compound  system  method  remark  net p spin on the atom (in its PAW sphere) [electrons]
baddeleyite-type HfO₂  Al–Sn defect pair (AlHf–SnHf), charge 0, spin 1/2, about C1 symmetry, nucleus: O with 1 Al at 1.85 Å and 2 Hf at 2.04 to 2.13 Å, 2.64 Å from the atom with the most spin  HSE  a lower, rearranged state exists  0.030